Formula  Symmetry  System  Method  Remark  Result
distorted-rutile NbO$_2$  I4$_1$/a  O vacancy, 16f site at (0.12, 0.01, 0.26)  DD-RSH-CAM  further charges may be stable; The perfect crystal gains by a distortion that a defect or a carrier set off in another calculation, so it is probably unstable at 0 K, and these numbers are for the undistorted form  zero phonon line (hole capture at charge 0) 0.80 eV; relaxation energy (hole capture at charge 0) 0.35 eV; mean phonon energy (hole capture at charge 0) 60 meV; classical barrier to nonradiative capture (hole capture at charge 0) 0.15 eV; emission peak if radiative (hole capture at charge 0) 0.45 eV; emission width at 300 K (hole capture at charge 0) 0.37 eV
monoclinic Cu$_3$O$_{11}$V$_2$  C2/m  (001) facet, top layer a half-occupied layer of O, then 2 O, V and O, from the bulk band edges  DFT-HSE06  -  ionization potential 8.51 eV
monoclinic Ge$_2$P$_2$S$_6$  Pc  Cl on the S site, 2a site (0.48, 0.45, 0.28), most favorable growth conditions for the defect  r2SCAN+rVV10 with HSE06 band edges  -  formation energy with Fermi level in mid gap 0.89 eV
orthorhombic As$_6$Ca$_5$Ga$_2$  Pbam  Ge on the As site, lattice site 4h, frac. coords 0.02 0.41 0.5, in the growth limit where the defect forms most readily  r2SCAN with HSE06 band edges  further charges may be stable  formation energy with Fermi level in mid gap 0.47 eV
monoclinic As$_2$BaGa$_2$  P2$_1$/c  interstitial H, under the most favorable growth conditions for the defect  r2SCAN+rVV10 with HSE06 band edges  -  formation energy with Fermi level at valence band top (charge +1) 0.65 eV; formation energy with Fermi level at valence band top (charge 0) 2.21 eV; formation energy with Fermi level at valence band top (charge -1) 2.34 eV
triclinic B$_2$O$_5$Pb$_2$  P1  Ni on the Pb site, 1a site (0.75, 0.49, 0.17), most favorable growth conditions for the defect  r2SCAN with HSE06 band edges  -  formation energy with Fermi level in mid gap 1.00 eV
Ba2Y(CO3)2F3  Pbcn  Y on Ba's site  DFT-HSE06  -  transition level above valence band (+1/-1) 5.54 eV; transition level below conduction band (+1/-1) 1.82 eV; transition level above valence band (-1/-3) 6.34 eV; transition level below conduction band (-1/-3) 1.02 eV
orthorhombic Au$_2$BaS$_4$Sn  C222$_1$  (010) facet, top layer Ba, then 2 S  r2SCAN+rVV10  -  outer atoms move out from slab middle (Ba) -0.59 Å
tetragonal Ba$_3$O$_5$Si  I4/mcm  excess electron self-trapped as a small polaron  DFT-r2SCAN  -  trapping energy 0.28 eV; level below conduction band 1.00 eV; distortion energy 0.72 eV
tetragonal AlCuHg$_2$S$_4$  I$\bar{4}$  Sm on the Hg site, Wyckoff 2c, x = 0, y = 0.5, z = 0.25, in the chemical potential limit that most favors the defect  r2SCAN with HSE06 band edges  -  formation energy with Fermi level in mid gap 0.88 eV
rhombohedral HISTh  R3m  -  r2SCAN+rVV10  -  exfoliation energy 17.0 meV/Å²; exfoliation energy 61 meV/atom; exfoliation energy from a better stacking 17.5 meV/Å²; layer step in vacuum level 1.04 eV
alpha-Zn2V2O7  C2/c  (111) surface, ending in O over O, O and ZnV2O, from the bulk band edges  DFT-r2SCAN  -  ionization potential 8.37 eV
orthorhombic HgSe$_4$Zn$_3$  Pmn2$_1$  interstitial Se  r2SCAN+rVV10 with HSE06 band edges  -  transition level above valence band (+1/0) 0.35 eV; transition level below conduction band (+1/0) 1.34 eV
tetragonal Ag$_6$O$_8$SeSi  I4$_1$/amd  N on the O site, 16h site at (0, 0.06, 0.82)  r2SCAN with HSE06 band edges  -  unpaired electrons (charge 0) 1
monoclinic AlIn$_3$N$_4$  Cm  -  r2SCAN with HSE06 band edges  -  p type limit above valence band 0.73 eV; n type limit below conduction band -1.91 eV
orthorhombic CaO$_5$Ti$_2$  Pbam  (111) facet, top layer Ca, then 2 O, from the bulk band edges  DFT-r2SCAN  -  ionization potential 6.58 eV
monoclinic Bi$_3$InSe$_8$Sn$_2$  C2/m  (100) facet, top layer Sn, then 2 Se, from the bulk band edges  r2SCAN+rVV10  -  electron affinity 4.19 eV
hexagonal AgAl$_2$CuO$_4$  P$\bar{6}$m2  F on the O site, 2g site at (0, 0, 0.18)  DFT-HSE06  further charges may be stable  transition level above valence band (+1/0) 1.71 eV; transition level below conduction band (+1/0) 0.63 eV
orthorhombic Al$_3$GaN$_4$  Pmn2$_1$  antisite N on the Al sublattice, 2a (0, 0.83, 0.5)  r2SCAN with HSE06 band edges  -  unpaired electrons (charge +2) 0.00; unpaired electrons (charge +1) 1; unpaired electrons (charge 0) 0.00; unpaired electrons (charge -1) 1; unpaired electrons (charge -2) 0.00; unpaired electrons (charge -3) 1
orthorhombic S$_4$SnSr$_2$  Ama2  antisite Sn on the S sublattice, Wyckoff site 8c, atomic coordinates 0.05, 0.27, 0.16  DFT-HSE06  -  transition level above valence band (-1/-2) 3.13 eV; transition level below conduction band (-1/-2) 0.48 eV
K2ZrSi3O9  P63/m  O vacancy, site 6h at 0.48 0.39 0.25  r2SCAN with HSE06 band edges  -  transition level above valence band (+2/0) 3.06 eV; transition level below conduction band (+2/0) 3.62 eV; transition level above valence band (0/-1) 6.54 eV; transition level below conduction band (0/-1) 0.13 eV
fergusonite LaNbO$_4$  -  Ti on the Nb site  r2SCAN with HSE06 band edges  -  emission width at 300 K (electron capture at charge 0) 0.65 eV
triclinic CLiNaO$_3$  P1  (010) facet, top layer Na, then O and, on the other side, top layer Li, then 2 Li  DFT-r2SCAN  -  mean surface energy 0.64 J/m²; filled surface states above valence top 0.57 eV; mean tensile surface stress averaged over directions 0.7 N/m
triclinic Cu$_3$GaO$_{14}$V$_4$  P1  (010) facet, top layer O, then VO (out of V$_2$O), O, O, Ga and O  r2SCAN+U  -  work function 7.11 eV